When an O atom (bonded to 4 In at 2.11 to 2.32 Å) in a-InGaO (In:Ga = 3:1) (quenched sample no. 4, free of defects) is calculated with LAK on r2SCAN geometries (remark: such values missed their lab check; a learned potential made the glass), the C_Q (e²qQ/h) of ¹⁷O is -1.49 MHz.
When an O atom (bonded to 1 In and 2 Ga; 2.70 Å from the defect) at interstitial H (charge -1; as a hydroxyl; nearest metals Ga at 2.5 Å, Ga at 2.5 Å, Ga at 2.8 Å, Ga at 2.9 Å and In at 3.0 Å) in a-InGaZnO<sub>4</sub> is calculated with LAK on r2SCAN geometries (remark: such values missed their lab check; a learned potential made the glass; metals trap two of the electrons, and in HSE06 such forms are almost never as stable as charge +1; includes a lasting rearrangement of the glass), the C_Q (e²qQ/h) of ¹⁷O is 3.21 MHz.
When an O atom (bonded to 3 In and 1 Zn; 3.69 Å from the defect) at interstitial H (charge +1; as a hydroxyl; nearest metals Ga at 2.4 Å, Ga at 2.7 Å, In at 2.7 Å, Zn at 2.8 Å and Ga at 2.9 Å) in amorphous oxide with a metal composition of In:Ga:Zn = 2:3:1 is calculated with LAK on r2SCAN geometries (remark: such values missed their lab check; a learned potential made the glass), the C_Q (e²qQ/h) of ¹⁷O is 1.43 MHz.
We ran r2SCAN meta-GGA on an O atom (bonded to 3 Zn at 1.86 to 1.96 Å) in a-InZnO (In:Zn = 1:3) (quenched sample no. 4, free of defects) (remark: such values missed their lab check; a learned potential made the glass) and found that its C_Q (e²qQ/h) of ¹⁷O is 4.56 MHz and its electric field gradient asymmetry parameter is 0.46.
When an O atom (bonded to 3 In and 1 Ga; 3.16 Å from the defect) at an O vacancy holding one H (charge +1; as H on metal; the missing O was bonded to 1 In and 3 Ga; nearest metals Ga at 1.8 Å, In at 2.0 Å, Ga at 2.5 Å, Ga at 2.7 Å and Ga at 3.0 Å) in a-InGaO (In:Ga = 1:1) is calculated with r2SCAN meta-GGA (remark: such values missed their lab check; a learned potential made the glass), the C_Q (e²qQ/h) of ¹⁷O is 3.70 MHz and the electric field gradient asymmetry parameter is 0.76.
We ran LAK on r2SCAN geometries on an O atom (bonded to 1 In, 1 Ga and 2 Zn; 2.65 Å from the defect) at an O vacancy (charge 0; the missing O was bonded to 1 In, 1 Ga and 1 Zn; nearest metals Ga at 1.4 Å, In at 1.8 Å, Zn at 2.4 Å, Zn at 3.2 Å and Zn at 3.3 Å) in amorphous oxide with a metal composition of In:Ga:Zn = 1:1:2 (remark: such values missed their lab check; a learned potential made the glass) and found that its C_Q (e²qQ/h) of ¹⁷O is -3.17 MHz.
We ran LAK on r2SCAN geometries on an O atom (bonded to 2 In and 1 Ga; 1.58 Å from the defect) at interstitial H (charge -1; as a hydroxyl; nearest metals Ga at 2.4 Å, Zn at 2.6 Å, In at 2.8 Å, In at 2.9 Å and Ga at 3.2 Å) in amorphous oxide with a metal composition of In:Ga:Zn = 1:4:1 (remark: such values missed their lab check; a learned potential made the glass; metals trap two of the electrons, and in HSE06 such forms are almost never as stable as charge +1) and found that its C_Q (e²qQ/h) of ¹⁷O is 2.27 MHz.
We ran r2SCAN meta-GGA on an O atom (bonded to 1 In, 2 Ga and 1 Zn at 1.87 to 2.31 Å) in amorphous oxide with a metal composition of In:Ga:Zn = 2:1:1 (quenched sample no. 3, free of defects) (remark: such values missed their lab check; a learned potential made the glass; the sign means little, as η is near 1) and found that its C_Q (e²qQ/h) of ¹⁷O is 3.43 MHz and its electric field gradient asymmetry parameter is 0.97.
When an O atom (bonded to 2 In, 1 Ga and 1 Zn; 3.51 Å from the defect) at an O vacancy (charge +2; the missing O was bonded to 1 Ga and 3 Zn; nearest metals Zn at 2.1 Å, Zn at 2.4 Å, Ga at 2.5 Å, Ga at 2.9 Å and Zn at 3.2 Å) in amorphous In-Ga-Zn oxide (In:Ga:Zn = 1:3:6) is calculated with HSE06 on r2SCAN geometries (remark: such values missed their lab check; a learned potential made the glass; the structure isn't a minimum in HSE06; includes a lasting rearrangement of the glass), the C_Q (e²qQ/h) of ¹⁷O is -2.23 MHz.
We ran HSE06 on r2SCAN geometries on an O atom (bonded to 2 Ga and 1 Zn; 3.48 Å from the defect) at an O vacancy holding one H (charge +1; as H on metal; the missing O was bonded to 2 In and 2 Zn; nearest metals Zn at 1.8 Å, In at 2.2 Å, Zn at 2.6 Å, In at 3.1 Å and Ga at 3.1 Å) in amorphous oxide with a metal composition of In:Ga:Zn = 3:1:1 (remark: such values missed their lab check; a learned potential made the glass) and found that its C_Q (e²qQ/h) of ¹⁷O is 5.17 MHz.
We ran r2SCAN with semicore states on an O atom (bonded to 1 In and 2 Ga at 1.84 to 2.18 Å) in amorphous In-Ga-Zn oxide (In:Ga:Zn = 1:2:1) (defect-free, quenched sample 2) (remark: such values missed their lab check; a learned potential made the glass) and found that its C_Q (e²qQ/h) of ¹⁷O is 4.93 MHz.
We ran r2SCAN meta-GGA on an O atom (of a hydroxyl; neighbours In at 2.17 Å (which has 6 O), In at 2.24 Å (6 O), In at 2.28 Å (6 O); H at 0.988 Å; 0.99 Å from the defect) at interstitial H (charge +1; as a hydroxyl; nearest metals In at 2.3 Å, Ga at 2.6 Å, In at 2.6 Å, In at 2.7 Å and Ga at 2.9 Å) in amorphous oxide with a metal composition of In:Ga:Zn = 2:2:1 (remark: such values missed their lab check; a learned potential made the glass) and found that its C_Q (e²qQ/h) of ¹⁷O is -4.36 MHz and its electric field gradient asymmetry parameter is 0.66.
When an O atom (bonded to 1 In, 1 Ga and 2 Zn at 1.97 to 2.19 Å) in amorphous oxide with a metal composition of In:Ga:Zn = 2:1:2 (quenched sample no. 3, free of defects) is calculated with HSE06 on r2SCAN geometries (remark: such values missed their lab check; a learned potential made the glass), the C_Q (e²qQ/h) of ¹⁷O is 3.71 MHz.
When an O atom (bonded to 1 In and 3 Zn; 3.55 Å from the defect) at interstitial H (charge -1; as a hydroxyl; nearest metals Zn at 2.4 Å, Zn at 2.4 Å, Zn at 2.5 Å, In at 2.7 Å and In at 3.0 Å) in a-InZnO (In:Zn = 1:1) is calculated with r2SCAN meta-GGA (remark: such values missed their lab check; a learned potential made the glass; it may ionize in a larger cell; metals trap two of the electrons, and in HSE06 such forms are almost never as stable as charge +1), the C_Q (e²qQ/h) of ¹⁷O is -1.70 MHz and the electric field gradient asymmetry parameter is 0.89.
When an O atom (bonded to 2 In and 1 Ga; 3.40 Å from the defect) at an O vacancy holding two H (charge +2; as one H on metal and a hydroxyl; the missing O was bonded to 3 In and 1 Ga; nearest metals In at 2.1 Å, Ga at 2.1 Å, In at 2.4 Å, In at 2.6 Å and In at 3.3 Å) in a-InGaO (In:Ga = 2:1) is calculated with r2SCAN meta-GGA (remark: such values missed their lab check; a learned potential made the glass), the C_Q (e²qQ/h) of ¹⁷O is 4.16 MHz and the electric field gradient asymmetry parameter is 0.35.
When an O atom (bonded to 2 In and 1 Ga; 3.53 Å from the defect) at an O vacancy holding one H (charge +1; as H on metal; the missing O was bonded to 1 In and 2 Ga; nearest metals Ga at 1.8 Å, In at 2.3 Å, Ga at 2.7 Å, In at 3.6 Å and In at 3.6 Å) in amorphous oxide with a metal composition of In:Ga:Zn = 4:1:1 is calculated with r2SCAN meta-GGA (remark: such values missed their lab check; a learned potential made the glass), the C_Q (e²qQ/h) of ¹⁷O is 4.63 MHz and the electric field gradient asymmetry parameter is 0.85.